## gaseous SnH3(SiMe3), name: trihydrido(trimethylsilyl)tin
ωB97M-V//ωB97X-D3(BJ) results
E(cation//cation) − E(cation//neutral): -0.90 eV

## gaseous Ta(NEt)H3, name: (ethylimido)trihydridotantalum
ωB97M-V//ωB97X-D3(BJ) results
E(cation//cation) − E(cation//neutral): -0.42 eV
change in anion energy upon geometry optimization from the neutral structure: -0.20 eV

## gaseous SiF3, name: silicon trifluoride
ωB97M-V//ωB97X-D3(BJ) results
E(cation//cation) − E(cation//neutral): -1.54 eV
change in anion energy upon geometry optimization from the neutral structure: -0.74 eV

## gaseous SnMe3(SiH3), name: trimethyl(silyl)tin
ωB97M-V//ωB97X-D3(BJ) results
E(cation//cation) − E(cation//neutral): -0.85 eV

## gaseous Si(nPr), name: propylsilicon
ωB97M-V//ωB97X-D3(BJ) results
E(cation//cation) − E(cation//neutral): -0.29 eV
change in anion energy upon geometry optimization from the neutral structure: -0.08 eV

## gaseous WF4, name: tungsten tetrafluoride
ωB97M-V//ωB97X-D3(BJ) results
E(cation//cation) − E(cation//neutral): -0.99 eV
change in anion energy upon geometry optimization from the neutral structure: -0.59 eV

## gaseous HfCl2(OiPr), name: dichloro(isopropoxo)hafnium
ωB97M-V//ωB97X-D3(BJ) results
E(cation//cation) − E(cation//neutral): -0.29 eV
change in anion energy upon geometry optimization from the neutral structure: -0.03 eV

## gaseous W(CO)4(OH2), name: aquatetracarbonyltungsten
ωB97M-V//ωB97X-D3(BJ) results
E(cation//cation) − E(cation//neutral): -0.25 eV
change in anion energy upon geometry optimization from the neutral structure: -0.41 eV